Formula; System; Functional; Remark; Nearest surface Al distance from adsorbate Cu [angstrom]; Shortest Cu(adsorbate)–Cu(surface) bond length [angstrom]; Nearest surface Al distance from adsorbate O [angstrom]; Longest C–C bond in the adsorbed species [angstrom]; Intra-adsorbate Cu–O bond length [angstrom]; Length of the longest C-O bond within the adsorbed species [angstrom]
Cu(acac) adsorbed on Al/Cu-terminated θ-CuAl2(101); acac: acetylacetonate; rev-vdW-DF2; some starts fell apart, so it may be short-lived; 2.35; 2.52; 1.87; 1.49; 2.05; 1.31